First-principles data

1. RbKTl₂S₂ in Pm, No. 6: LDA mixing energy relative to RbTlS and KTlS in the P3m1 structure 0.716 meV atom⁻¹
2. KRb₃Tl₄S₄ in P3m1, No. 156: HSE (remark: doubtful: it includes the strain energy of another functional's geometry) mixing energy relative to RbTlS and KTlS in the P3m1 structure 0.666 meV atom⁻¹